Ru thermal ALD on Ru(0001) with Ru(TMM)(CO)3 as the precursor and HCHO as the co-reactant, doses: 10 Pa for 2 s then 100 Pa for 10 s, with 5 s purges, tmm: trimethylenemethane by a mean-field microkinetic model on r2SCAN+rVV10//rev-vdW-DF2 (worse than guessing on published processes) (remark: this model missed its lab check; the model has no sink for the precursor's carbon, so any that stays limits growth; self-limited growth, with solid C favoured) -> net Ru growth per cycle (200 °C) 0.20 atoms/nm², net Ru growth per cycle (300 °C) 1.2 atoms/nm², net Ru growth per cycle (400 °C) 2.4 atoms/nm²